Crystal  Space group  System  Method  Remark  Result
cubic BAs  -  Be substitutional on B next to As on the B site, lowest-energy configuration for each charge state  DFT-HSE06  not checked against measurements  Ω_rel at q = 0 22.5 Å³; min. slope of formation energy vs. (001) biaxial tensile strain across orientational variants of the defect, charge 0 -318 meV/%; maximum dE_f/dε over defect orientations for biaxial tensile strain in the (001) plane, charge state 0 -299 meV/%; rate of change of the formation energy with uniaxial-stress tensile strain along [110], q = 0, lowest value over orientations -166 meV/%; highest slope of formation energy vs. tensile strain among defect orientations, uniaxial stress along [110], charge 0 -128 meV/%
H_i in a-In-Mg-O (In:Mg = 5:1)  -  5-site mean, nearest metal neighbours of the hydroxyl O: 2 In, 1 Mg  DFT-HSE06  a learned potential made the glass; not checked against measurements  lowest single-hop barrier for proton transfer to another O, charge +1 0.60 eV
RhAl  Pm-3m  dissolved Nb, rich limits set by the pure elements or spontaneous vacancies, ignoring other compounds  optB86b-vdW on r2SCAN geometries  the same calculation in r2SCAN missed its lab check  activation energy for Al-vacancy-mediated diffusion at equilibrium under Rh-rich conditions, referenced to the most stable site 2.72 eV; equilibrium activation energy Q for diffusion via Al vacancies in the Al-rich limit, measured from its lowest-energy site 5.29 eV
Ru(0001)/double-layer graphene coincidence interface containing Al  -  area per solute 0.82 nm², commensurate at 13:16 surface cells, twist angle of 13.9°, in-plane strains of -1% and -1% in the graphene  r2SCAN+rVV10  not checked against measurements; an idealized interface, with no sites tried inside the graphene  segregation energy at the preferred site with respect to the substitutional position in bulk Ru (negative = exothermic) -0.91 eV